Compound; System; Functional; Mean bond length from Ni to the ligand's alcohol OH [Å]; Ni–water bond distance (avg.) [angstrom]; Number of hydrogen bonds accepted from the solute by outer-shell water molecules; Number of H-bonds accepted by the solute from the outer waters
[Ni(C2H6O2)(H2O)4]2+ (solvent: water); "octahedral, triplet, ligand bound by 2 alcohol OH, protonated at coordinated alcohol O ×2; ligand, in any protonation state: ethylene glycol"; B3LYP-D4/C-PCM with 12 explicit outer waters; 2.123; 2.091; 10; 4